Compound, Symmetry, Case, Theory, Result
Pb2HfRuO6, I4/m, -, LDA, density of states within about 0.2 eV of the Fermi level 0.354 states/eV per atom; spin polarisation near the Fermi level -59.23 %; largest spin moment on one atom 1.279 μB
AgGa4Pt, #123, -, PBE, density of states within about 0.2 eV of the Fermi level 0.377 states/eV per atom
LuNi5, #191, "[1-100] axis strained by +2%, remaining dimensions unchanged", PBEsol, density of states within about 0.2 eV of the Fermi level 1.069 states/eV per atom; spin polarisation near the Fermi level -37.14 %; largest spin moment on one atom 0.386 μB
ReS4W, #187, -, PBEsol, density of states within about 0.2 eV of the Fermi level 0.621 states/eV per atom; largest spin moment on one atom 0.003 μB
Mo2Pt3Pd, Pmm2, -1% biaxial strain in the (001) plane, PBE, density of states within about 0.2 eV of the Fermi level 0.608 states/eV per atom
GaSnTa6, #187, -, LDA, density of states within about 0.2 eV of the Fermi level 1.216 states/eV per atom
FeMnTi2, #123, -, LDA, density of states within about 0.2 eV of the Fermi level 0.795 states/eV per atom; mean Fermi velocity 3.338 10⁵ m/s; spin polarisation near the Fermi level -13.47 %; largest spin moment on one atom 0.284 μB
PbSi3CGe3, R3m, on the lattice of SnSi3CGe3, r²SCAN, density of states within about 0.2 eV of the Fermi level 0.123 states/eV per atom
S3Sb4Te3, #71, -, rSCAN, density of states within about 0.2 eV of the Fermi level 0.568 states/eV per atom
C11b molybdenum digermanide, -, -, PW91, density of states within about 0.2 eV of the Fermi level 0.227 states/eV per atom; mean Fermi velocity 3.877 10⁵ m/s
Ag2AuSb3, #42, -, PBE, density of states within about 0.2 eV of the Fermi level 0.435 states/eV per atom
AgNb2Ni3, #166, -, LDA, density of states within about 0.2 eV of the Fermi level 1.636 states/eV per atom; largest spin moment on one atom 0.002 μB